First-principles data

Q: What does LDA give for Mg2Cd2ZnHgTe6 in C2?
A: The mean electron mass is 0.08 m_e.

Q: What does PBEsol give for Pb2SnTiO6 (1 0 0) in I4/m (11.4 Å film)?
A: The electron affinity is 4.01 eV.

Q: What does PBE+D3 give for BaSeS (0 1 0) in Cc (7.4 Å film) (remark: doubtful: it includes the strain energy of another functional's geometry)?
A: The surface energy is 0.69 J/m2.

Task: estimate the HSE06@PBE result for CdZn2Te3 (11-20) in P3m1 (4.5 Å film).
Answer: theoretical band gap 2.90 eV